* HgGa [Aem2]: r²SCAN+D3(BJ) calculated band-gap energy 0.00 eV
* RbAgF3 [I4/mcm], constrained to the CsAgF3 lattice: r²SCAN calculated band-gap energy 0.00 eV
* ordered AlP0.5Sb0.5 [R3m], constrained to the Ga2PSb lattice: HSE calculated band-gap energy 1.15 eV
* TaW2MoS8 [Pmm2], [100]–[001] shear strain: +6.75%: PBE+D3(BJ) calculated band-gap energy 0.00 eV